## amorphous ternary oxide containing indium and zinc in a mole ratio of 2 to 1, O atom (neighbours Zn at 1.93 Å (which has 4 O), In at 2.18 Å (5 O), In at 2.22 Å (5 O), In at 2.44 Å (6 O); 2.55 Å from the defect) at interstitial H (charge -1; as H on metal; nearest metals In at 1.9 Å, In at 2.1 Å, In at 3.6 Å, In at 3.7 Å and In at 3.8 Å)
r²SCAN results
remark: such values missed their lab check; a learned potential made the glass; usually not the lowest form at this charge
C_Q (e²qQ/h) of ¹⁷O: -3.00 MHz
electric field gradient asymmetry parameter: 0.82